Computed values

I₂SSb₂Se in #11; PBE+D3(BJ); formation energy -0.5 eV/atom
AlBNSb in #160; PET-OMat-S (machine-learned potential); formation energy -0.2 eV/atom
Sb₄Se₃Te₃ in #12; DFT-PBE (remark: doubtful: it includes the strain energy of another functional's geometry); formation energy -0.2 eV/atom
Al2S3 in R-3c; DFT-r2SCAN (remark: doubtful: it includes the strain energy of another functional's geometry); formation energy -1.2 eV/atom [lab value: Al2S3 (P61): formation enthalpy = -1.5 eV/atom (298 K, combustion microbomb calorimetry)]
Cl₂HfN₂Sn, freestanding sheet; PET-OMat-S (machine-learned potential); formation energy -1.1 eV/atom
Ag₃AsCa₃P₂ in #189; DFT-PBEsol; formation energy -0.8 eV/atom
CoMoSi in #216; DFT-PBEsol (remark: doubtful: it includes the strain energy of another functional's geometry); formation energy -0.2 eV/atom
C₂ScV in #166; PET-MAD-S 1.6 (machine-learned potential); formation energy -0.6 eV/atom
Zn3SSeTe in P3m1; PET-OMAD-S+D3(BJ) (machine-learned potential); formation energy -0.5 eV/atom
KH2OBrCl2 in Pc; MS2 (remark: doubtful: it includes the strain energy of another functional's geometry); formation energy -1.1 eV/atom
N₂TaZr in #164; DFT-PBEsol; formation energy -1.3 eV/atom
K4SeTe in R-3m; PBEsol+D3(BJ) (remark: doubtful: it includes the strain energy of another functional's geometry); formation energy -1.1 eV/atom
BiSbSe₂Te in #166; PBEsol+D3 (remark: doubtful: it includes the strain energy of another functional's geometry); formation energy -0.3 eV/atom
Al₄As₃Sb in #38; SCAN; formation energy -0.5 eV/atom
orthorhombic CsPbBr3 in Pnma; DFT-PBE; formation energy -1.4 eV/atom
C₂NbSi in #186; DFT (LDA) (remark: doubtful: it includes the strain energy of another functional's geometry); formation energy 0.1 eV/atom